Calculated properties

compound, symmetry, case, method, remark, result
α-quartz SiO2, P3221, "Cr on Si's site, charge -2, spin 2, about C2 symmetry, nucleus: O with 2 Si at 1.60 to 1.63 Å, 3.47 Å from the atom with the most spin, mean of 2 alike", r²SCAN on HSE06 geometries, -, eQV_zz/h at the ¹⁷O nucleus -5.15 MHz; spin-up minus spin-down electron count in the atom's Voronoi cell 0.004 electrons
wurtzite Ga₀.₇₅Sc₀.₂₅N containing 4.17 at.% gadolinium relative to total cations, -, "stress-free, single Ga₃₄Sc₁₂Gd₂N₄₈ special quasirandom structure, collective polarization reversal through the hexagonal-BN-like intermediate", LDA, not checked against measurements, switching barrier E_b 230.5 meV per formula unit; energy difference between the reversed and initial states at fixed dopant positions 4.7 meV per formula unit